Simulation summary

| Crystal | Space group | Method | Remark | Bulk over shear modulus | Longitudinal sound speed [km/s] | Transverse sound speed [km/s] | Mean sound speed [km/s] | Debye temperature [K] | Minimum lattice thermal conductivity [W/(m K)] |
|---|---|---|---|---|---|---|---|---|---|
| Zr3Pd5 | No. 123 | DFT (r2SCAN) | metallic, and in good metals electrons carry most of the heat | 3.10 | 4.89 | 2.32 | 2.61 | 300 | 0.79 |